DFT results

Compound & Symmetry & Case & Theory & Remark & ΔH$_{f}$ [eV per atom] \\
\hline
rhombohedral CrAgTe$_{2}$ & R$\bar{3}$m & - & PET-OMat-S (machine-learned potential) & - & -0.13 \\
cubic BaSiH$_{6}$ & Fm$\bar{3}$m & - & DFT-HSE06 & - & -0.13 \\
AlAs2GaIn2P2 & No. 1 & - & DFT-PBEsol & - & -0.29 \\
hexagonal Cu$_{6}$NiGe & P$\bar{6}$m2 & - & DFT-r2SCAN & - & 0.02 \\
rhombohedral ZnHg$_{3}$CdTe$_{5}$ & R3m & - & DFT-PBEsol & - & -0.23 \\
monoclinic SnCu$_{2}$SeS$_{2}$ & Cc & - & DFT-HSE06 & - & -0.42 \\
trigonal NiTiCl$_{6}$ & P$\bar{3}$1m & - & r²SCAN+rVV10 & - & -1.55 \\
rhombohedral NiFe$_{5}$Mn & R3m & - & MACE-MPA-0 (machine-learned potential) & - & 0.07 \\
Nb2VSnSe8 & P3m1 & - & rev-vdW-DF2 & - & -0.63 \\
monoclinic Cu$_{3}$Ni$_{7}$ & C2/m & - & DFT-PBEsol & - & 0.04 \\
Ga2Al4As3Sb3 & P3m1 & - & PET-OMAD-S+D3(BJ) (machine-learned potential) & - & -0.13 \\
Mg2ZrSiO6 & R3 & - & DFT-PBEsol & - & -2.98 \\
trigonal ZnGeSb & P$\bar{3}$m1 & - & DFT-HSE06 & doubtful: it includes the strain energy of another functional's geometry & 0.06 \\
trigonal TlAg$_{2}$RbSe$_{2}$ & P$\bar{3}$m1 & P$\bar{3}$m1 ordered phase, 62% dissimilar pairs & DFT-r2SCAN & - & -0.56 \\
orthorhombic Ca$_{2}$SiTe$_{4}$ & Imma & Imma ordered phase, 46% dissimilar pairs & DFT-r2SCAN & doubtful: it includes the strain energy of another functional's geometry & -0.75 \\
orthorhombic GaCo$_{2}$YCa & Imm2 & - & r²SCAN-L & doubtful: it includes the strain energy of another functional's geometry & -0.20 \\
tetragonal Al$_{4}$Ni$_{5}$Mn & P4/mmm & - & mBEEF & doubtful: it includes the strain energy of another functional's geometry & -0.67 \\
trigonal Zn$_{2}$Cd$_{2}$SSe$_{3}$ & P3m1 & - & vdW-DF-C09 & - & -0.60 \\
Ge4SSeTe2 & C2/m, #12 & - & SevenNet-0 (machine-learned potential) & - & -0.13 \\
cubic MnUBa$_{2}$S$_{6}$ & Fm$\bar{3}$m & - & SevenNet-l3i5 (machine-learned potential) & - & -1.49 \\
monoclinic Ti$_{4}$S$_{2}$Te$_{3}$Se$_{3}$ & Pm & - & rVV10 & - & -0.90 \\
MnNi5 & Cmmm & - & DFT-r2SCAN & doubtful: it includes the strain energy of another functional's geometry & -0.13 \\
trigonal Cu$_{2}$Mg$_{2}$Ba$_{3}$Sb$_{4}$ & P$\bar{3}$m1 & - & SevenNet-l3i5+D3(BJ) (machine-learned potential) & - & -0.71 \\
orthorhombic ZnHg$_{3}$CdSe$_{5}$ & Imm2 & - & PET-MAD-S 1.6 (machine-learned potential) & - & -0.47 \\